{"compound": "wurtzite ZnO", "space_group": "P63mc", "system": "As on Zn's site, in the growth that favours it most, with chemical potentials relative to the elements of 0 eV for As and -1 eV for Zn", "method": "r²SCAN with HSE06 band edges", "remark": "an unsure finite-size correction; not checked against measurements", "formation energy (charge +3, Fermi level at VBM) [eV]": -3.60, "defect formation energy with EF halfway between the VBM and CBM [eV]": 0.22}
{"compound": "the aqueous cleavage of the Ge-H bond of GeH(SiH3)(OH)-H (a cluster model of SiGe) by F⁻", "system": "3 further explicit waters, etchant at 1 mol/L, associative path", "method": "DLPNO-CCSD(T)/CBS//B3LYP-D4 plus ωB97M-V/SMD solvation", "remark": "this method missed its lab check; rough, as its top isn't a saddle; ωB97M-V's barriers for Ge and SiGe are far above those from measured etch rates", "activation free energy at 25 °C (largest rise from the reactants or any earlier minimum) [kJ mol⁻¹]": 165.1, "log10 of the reaction rate per bond in 1/s from the Eyring equation at 25 °C with 1 M etchant": -16.1}
{"compound": "Se interstitial within a freestanding 2H-WSe2 monolayer", "method": "hybrid DFT (HSE06)", "remark": "the same atoms are lower as another defect; may be a broken-symmetry spin state; such sites, shapes and spins missed their lab check", "total spin moment, charge state -1 [μ_B]": 1}
{"compound": "slab model of the monoclinic ZrO2 (110) surface (P21/c, free-standing, 8 cation layers)", "system": "with 5 adsorbed H2O per face in a 39 Å² surface unit cell", "method": "r²SCAN+rVV10", "remark": "the same calculation in HSE06 missed its lab check; some molecules are loosely bound and turn easily; sensitive to the arrangement of H; the k-mesh can miss a band edge", "depth of the bulk valence band maximum below the average of the two surface vacuum levels [eV]": 6.76}
{"compound": "Ir", "space_group": "Fm-3m", "system": "free-standing 1.78 nm thick (111) film, 8 atomic layers, with 7.8 F atoms/nm² adsorbed in an ordered layer on the top face, 300 K, current along [1-21]", "method": "RPBE on rescaled r²SCAN geometries", "remark": "not checked against measurements", "ballistic conductance per unit width [G₀/nm]": 33.4, "G_ballistic/A [×10¹⁵ S/m²]": 1.44, "specific ballistic conductance (G/A) divided by its bulk value": 0.730, "bulk-normalized conductivity (CRTA, same τ as bulk)": 0.569, "ballistic conductance normalised by that of the bare film for the same transport direction": 0.879}
{"compound": "CH4 adsorbed on aminated monoclinic HfO2(001), with 3.8 bridging NH2 and 3.8 bridging OH per nm²", "system": "coverage 0.95 per nm², intact", "method": "r²SCAN+rVV10", "remark": "the surface is metastable, as it has a lower form", "d_min(H_ads···Hf_surf), nonbonded [Å]": 3.05, "largest Δr(C–H) upon adsorption [Å]": 0.004}
{"compound": "InGaZnO4 (indium gallium zinc oxide)", "space_group": "P2/m, #10", "system": "P(O), Ga and Zn ordered in rows, charge -1, on the O site with 1 Zn at 1.98 Å and 3 In at 2.15 to 2.17 Å, atom: O with 2 Ga at 1.95 Å and 2 Zn at 2.00 to 2.07 Å, 4.2 Å from the defect", "method": "PBEsol ΔSCF on r²SCAN geometries", "remark": "such values missed their lab check", "O 1s BE shift referenced to the same crystallographic site in the pristine host [eV]": -0.04, "O 1s BE shift referenced to the mean over O sites in the pristine host [eV]": 0.23}
{"compound": "the aqueous cleavage of the Ge-Si bond of GeH2(SiH3)-SiH3 (a cluster model of SiGe) by HF with HCl", "system": "3 further explicit waters, etchant at 1 mol/L, its parts already together, an alternative to the lowest path found, dissociative path", "method": "LC-ωPBE-D3(BJ)/SMD//B3LYP-D4", "remark": "this method missed its lab check; rough, as a constrained structure stands in for a saddle; ωB97M-V's barriers for Ge and SiGe are far above those from measured etch rates", "activation free energy at 25 °C (largest rise from the reactants or any earlier minimum) [kJ mol⁻¹]": 178.7}